Simulation summary

Within PBEsol on HSE06 geometries, B on Si's site next to O on N's site in β-Si3N4 (space group P63/m) (charge -1, spin 1/2, on the N site with 3 Si at a mean 1.74 Å, about C1 symmetry, nucleus: N with 1 B at 1.54 Å and 2 Si at 1.70 to 1.71 Å, 1.54 Å from the atom with the most spin) (remark: this charge is never the stable one) is found to have an a$_{iso}$(¹⁴N) of 14.0 MHz, a nitrogen-14 anisotropic hyperfine parameter (A∥ − a)/2 of 1.77 MHz, a ¹⁴N NQCC of -2.26 MHz and a site spin magnetisation (Voronoi-cell integration) of 0.045 electrons.